Calculated properties

crystal & symmetry & method & net magnetic moment [μB/atom] \\
\hline
triclinic Cu$_{12}$Hg$_5$Sn$_6$BPSe$_{18}$S$_5$ & P1 & r²SCANh & 0.00 \\
triclinic Hf$_{12}$N$_{13}$ & P$\bar{1}$ & r2SCAN meta-GGA & 0.00 \\